DFT results

amorphous In-Ga-Zn oxide (In:Ga:Zn = 5:1:6), O atom (bonded to 2 In and 1 Zn; 3.88 Å from the defect) at interstitial H (charge -1; as a hydroxyl; nearest metals Zn at 2.3 Å, Zn at 2.3 Å, Zn at 2.5 Å, In at 2.6 Å and Ga at 2.7 Å)
functional: LAK on r²SCAN geometries
remark: such values missed their lab check; a learned potential made the glass; it may ionize in a larger cell; metals trap two of the electrons, and in HSE06 such forms are almost never as stable as charge +1; includes a lasting rearrangement of the glass
C_Q(¹⁷O): 3.67 MHz

SiMe3Cl adsorbed on Ru(0001), with a quarter layer of O in hcp hollows (2×2), 0.99 intact molecules per nm²
functional: r²SCAN+rVV10
remark: at best metastable, as a reacted form is lower in r2SCAN+rVV10
shortest Cl_ads–Ru_surf bond distance: 2.54 angstrom
largest Si-Cl bond length change upon adsorption: 0.067 angstrom

gas-phase reaction B(NiPr2)3 → BH(NiPr2)2 + iPrN=CMe2
functional: r²SCAN-D4//PBE0-D3(BJ)
remark: not checked against measurements
ΔH‡_298K for a single step: 237.8 kJ mol⁻¹

hydrogen interstitial (H_i) in a-In-Ga-Zn-O with In:Ga:Zn = 1:1:2, structure 7, 162 atoms per cell, EF = EC, μ = ½E(H2)
functional: DD-PBE0
remark: a learned potential made the glass; not checked against measurements; includes a lasting rearrangement of the glass
formation energy of a hydroxyl with two nearby trapped electrons at the most stable site in charge state -1: -0.34 eV

gas-phase reaction InMe2(SiCl3) → InMe2 + SiCl3
functional: a collision-limit estimate on ωB97M-V//PBE0-D3(BJ)
remark: not checked against measurements
log10 of the upper-bound first-order rate constant (s⁻¹) in the high-pressure limit at 200 °C: -12.4
log10 of the upper-bound first-order rate constant (s⁻¹) in the high-pressure limit at 300 °C: -7.0
log10 of the upper-bound first-order rate constant (s⁻¹) in the high-pressure limit at 400 °C: -3.1

monoclinic ZrO2(-111), hydroxylated (4.5 bridging OH per nm²), inhibitor layer of pyridine (bound by pyridine → pyridine*), slab cell with a surface area of 1.33 nm²
functional: rev-vdW-DF2//r²SCAN+rVV10
remark: r2SCAN+rVV10 missed its lab check on layers' densities and losses; this layer may not form
saturation density of molecules, until sites are exhausted or further molecules bind over 0.5 eV more weakly than the first: 3.8 molecules per nm²

InGaZnO4 (indium gallium zinc oxide) [P2/m], Os replacing Ga, Ga and Zn ordered in rows, charge +2, spin 1/2, about Cs symmetry, nucleus: Os with 5 O at 1.82 to 2.06 Å, part of the defect and with the most spin
functional: PBEsol on HSE06 geometries
Voronoi spin population of the atom: 0.628 electrons

α-quartz SiO2, defect pair of Mg replacing Si and Sn replacing Si, M_tot = 1 μ_B at q = -1, M_tot = 0 μ_B at q = -2, metastable state at q = -2
functional: r2SCAN
remark: such values missed their lab check
Franck–Condon shift dFC in charge state -1, from the geometry of charge state -2: 0.89 eV
HR factor, q = -1, starting at the q = -2 geometry: 29
accepting-mode phonon energy ħΩ for charge state -1, along the -1/-2 configuration coordinate: 21 meV
Franck–Condon shift dFC in charge state -2, from the geometry of charge state -1: 1.46 eV
HR factor, q = -2, starting at the q = -1 geometry: 53
accepting-mode phonon energy ħΩ for charge state -2, along the -1/-2 configuration coordinate: 22 meV

Ag [Fm-3m], free-standing 3.05 nm thick (110) film, decomposed using atomic-sphere projections, conduction along [1-10] at 300 K, film of 21 atomic planes
functional: r2SCAN
fraction of the ballistic conductance carried by surface states (more than 75% of their weight within 5 Å of the surface): 0.0 %

gas-phase dissociation NbEtF4⁺ → NbF4⁺ + C2H5
functional: ωB97M-V//ωB97X-D3(BJ)
remark: not checked against measurements
energy of dissociation at 0 K: 1.08 eV

Au_6 cluster on the clean wurtzite ZnO(10-10) surface, non-reacted adsorption configuration
functional: PBEsol
remark: the same calculation in r2SCAN+rVV10 missed its lab check; a larger cell may hold a lower, longer shape
energy of the heaped or upright form less the flat-lying form: -0.28 eV

amorphous InGaZnO_x (In/Ga/Zn molar ratio 1/3/6), Ga atom (neighbours O at 1.82, 1.83, 1.91 and 2.21 Å; nearest metal Zn at 3.02 Å; 1.85 Å from the defect) at an O vacancy (charge +1; the missing O was bonded to 1 Ga and 2 Zn; nearest metals Zn at 1.8 Å, Ga at 1.8 Å, Ga at 2.8 Å, Zn at 2.9 Å and Zn at 3.4 Å)
functional: HSE06 on r²SCAN geometries
remark: a learned potential made the glass; it may ionize in a larger cell; this form is never the stable one in HSE06
spin-up minus spin-down s-electron count in the atomic PAW sphere: 0.046 electrons
p component of the local spin magnetization in the PAW sphere: 0.054 electrons
d component of the site-projected spin magnetisation (PAW sphere): 0.009 electrons

amorphous ternary oxide containing indium and gallium in a mole ratio of 1 to 1, random O atom, free of defects
functional: LAK with a full core hole on r²SCAN geometries
remark: such values missed their lab check; a learned potential made the glass
mean O K-edge absorption onset over the 3 sites bonded to 3 In (cross-section threshold 0.25 Mb, 1 eV broadening, calibrated to the measured ZnO peak): 531.17 eV
average O K-edge XAS onset for the 5 atoms with 3 In and 1 Ga nearest neighbors (σ_abs = 0.25 Mb, 1 eV broadening, calibrated against the measured peak of ZnO): 532.06 eV
average O K-edge XAS onset for the 8 atoms with 1 In and 2 Ga nearest neighbors (σ_abs = 0.25 Mb, 1 eV broadening, calibrated against the measured peak of ZnO): 532.31 eV
normalized first moment of the O K-edge absorption spectrum over 528–548 eV (1 eV broadening, calibrated to the measured ZnO peak, 32-site average): 538.51 eV
lowest O K-edge XAS centroid among 32 sites (528–548 eV window, 1 eV broadening, aligned to the experimental peak of ZnO): 537.81 eV
max E_centroid across 32 sites for O K-edge XAS (528–548 eV, 1 eV broadening, calibrated on the measured ZnO peak): 538.93 eV

hexagonal GaN, interstitial O atom, charge state -2, free-carrier scattering neglected, directionally averaged
functional: PBEsol (partly with r²SCAN force constants) + T-matrix and Boltzmann transport
remark: the same calculation in r2SCAN missed its lab check on dopants that give free carriers; the defect's scattering is probably a little low
defect concentration at which κ_latt(300 K) is 10% below its defect-free value: 5e+18 cm^-3
defect concentration at which κ_latt(300 K) is 50% below its defect-free value: 6.3e+19 cm^-3

V_O near the a-HfO2/a-InGa3Zn2O8 interface, at a depth of 0.1 Å in amorphous HfO2 from interface 2, with 2 Hf, 1 In and 1 Zn nearest neighbors
functional: r2SCAN
remark: one site in one model; shallow levels aren't counted; the defect moves or rebonds away from this site; a lower structure may be missing
q for E_VBM ≤ EF ≤ E_CBM in a-InGa3Zn2O8: 2 e

(110) slab in vacuum with 3 cation layers cleaved from bulk rock-salt AlN (space group Fm-3m), unpassivated
functional: r²SCAN+rVV10
remark: not checked against measurements
layer-averaged bond length for cation layer 1 (layer 1 outermost, both faces averaged): 1.983 angstrom
layer-averaged bond length for cation layer 2 (layer 1 outermost, both faces averaged): 1.997 angstrom